DFT results

When the ligand transfer F* + TiCl4 → Cl* + TiFCl3, which hands Cl to a top Mg atom (originally bonded to 5 F) on MgF₂(110) slab (1.58 nm² cell) is calculated with ωB97M-V//r2SCAN+rVV10 (remark: r2SCAN+rVV10 missed its lab check on barriers; a higher saddle may lie on the way; no saddle was found; the ligand ends on another atom), the Ea,overall (largest rise from any state to a later one, incl. desorption) is 1.54 eV.

We ran HSE06 ΔSCF on r2SCAN geometries on an O atom (neighbours Ga at 1.88 Å (which has 4 O), Ga at 1.89 Å (4 O), Ga at 1.91 Å (4 O)) in amorphous Ga-Zn oxide (Ga:Zn = 5:1) (defect-free, quenched sample 5) (remark: not checked against measurements; a learned potential made the glass) and found that its ΔBE(O 1s) relative to the O mean in the defect-free film is 0.68 eV.

We ran r2SCAN ΔSCF on r2SCAN+rVV10 geometries on a C atom (in C5HF6O2; bonded to 3 F and C; C-F 1.32 to 1.41 Å, C-C 1.56 Å) of reacted hexafluoroacetylacetone (enol) (split into C5HF6O2 (on Hf and O) and H (on O)) on bare monoclinic-phase HfO₂ (001) substrate (coverage 0.95 per nm²) (remark: not checked against measurements; the surface is metastable, as it has a lower form; other products may be lower; less sure, as electrons probably drifted into a level that the hole pulls down) and found that its C 1s photoelectron binding-energy shift ΔEb measured from the C of a free hexafluoroacetylacetone (Hhfac) molecule that is bonded to 3 F and C at heavy-atom distances of 1.32, 1.34, 1.35 and 1.54 Å is -1.48 eV and its final-state (screening) part of the C 1s shift (relative to C bonded to 3 F and C in gaseous Hhfac, 1.32, 1.34, 1.35 and 1.54 Å from its heavy neighbours) is -1.41 eV.

When vacancy-compensated Al-doped rocksalt Zn₀.₆₇Mg₀.₃₃O (Al on 8.33% and vacancies on 4.17% of all cation sites) (stress-free, one quasi-random Zn26Mg16Al4O48 cell) is calculated with DFT (r2SCAN) (remark: the same calculation in r2SCAN+rVV10 missed its lab check), the E − Ewz is 8.4 meV per formula unit.

We ran DFT (r2SCAN) on a carbon dangling bond back-bonded to three silicon atoms near the interface of SiO₂ on the polar basal faces of 4H-SiC (model #3) (0.8 Å into the 4H-SiC from interface 2, the C face, (000-1), of 4H-SiC against SiO2, total charge 0, reaction: C-H → bare C + H on a nearby anion) (remark: one path at one site in one model; the same calculation in HSE06 missed its lab check) and found that its forward energy barrier is 2.98 eV.

We ran hybrid DFT (HSE06) on O on N's site next to O on N's site in h-BN (P63/mmc) (at the measured lattice, charge +1, spin 1/2, about Cs symmetry, nucleus: N with 3 B at 1.44 Å, 3.11 Å from the atom with the most spin) and found that its ¹⁴N A-tensor eigenvalue of smallest magnitude is 7.46 MHz, its ¹⁴N A-tensor eigenvalue of intermediate magnitude is 7.46 MHz, its A(¹⁴N) principal value (largest in magnitude) is 13.2 MHz and its core spin-polarisation contribution to the ¹⁴N Fermi contact term is -1.56 MHz.

We ran ωB97M-V//r2SCAN+rVV10 on the reaction La(tfac)3* → La vacancy + La(tfac)3(g) (tfac = trifluoroacetylacetonate) at a top La atom (originally bonded to 9 F) on LaF₃(0001) slab (1.33 nm² cell) (remark: not checked against measurements; a state may be metastable) and found that its desorption energy of the volatile etch product is 5.45 eV.

When (100) cleavage through a layer of substitutional P on Cu sites in copper (Fm3̄m, #225) (3.92 P per nm² or 1 per 4 primitive cells of the plane, neutral cell, cut between atomic planes 1.79 Å apart, with P in the crystal before cleaving) is calculated with DFT (r2SCAN), the q_Bader(P) is -0.54 e and the minimum P-Cu distance is 2.531 Å.

When the reaction SiCl2CH3* → SiClCH3* + Cl* on Si-terminated HfSi(210) (axes b < c < a) is calculated with harmonic transition-state theory on optB88-vdW//rev-vdW-DF2 (remark: the same calculation in rev-vdW-DF2 missed its lab check on barriers), the log10(kf/s⁻¹) at 200 °C is 12.3, the log10(kf/s⁻¹) at 300 °C is 12.4, the log10(kf/s⁻¹) at 400 °C is 12.5 and the lg(k_rev/s⁻¹) at 300 °C, site-normalised, unit coverages is 9.9.

When interstitial O in the Si₄O₅N₂/Si(001) interface region (0.1 Å into the amorphous Si4O5N2 from interface 1, bonded to 2 Si at charge 0, bonded to 2 Si at charge -2) is calculated with hybrid DFT (HSE06) (remark: one site in one model; its rebonding leaves an atom further out short of a bond), the net spin magnetic moment in charge state -2 is 0.00 μB, the length of the shortest bond formed by the O atom, with Si, charge state -2 is 1.660 Å and the partial charge of the oxygen atom from intrinsic atomic orbitals, charge state -2 is -0.93 e.

When a Re_Pt center in platinum dialuminide (Fm3̄m, #225) (rich limits set by the pure elements or spontaneous vacancies, ignoring other compounds) is calculated with RPBE on r2SCAN geometries (remark: not checked against measurements), the dissolution energy of Re from bulk Re (Pt-rich) is 3.37 eV and the dissolution energy of Re from bulk Re (Al-rich) is 0.74 eV.

We ran PBE0-D3(BJ)/SMD//B3LYP-D4 with no outer waters on the aqueous conversion of [Ga(C7H4O3)(H2O)4]⁺ (octahedral, singlet, ligand bound by 1 carboxyl O and 1 phenolic O) to [Ga(C7H5O3)(OH)(H2O)2]⁺ (trigonal bipyramidal, singlet, ligand bound by 1 carboxyl O and 1 phenolic O, protonated at carboxyl O) (balanced by liquid water; ligand, in any protonation state: salicylate) (remark: not checked against measurements) and found that its standard free energy change ΔG° at 25 °C is 10.3 kJ/mol.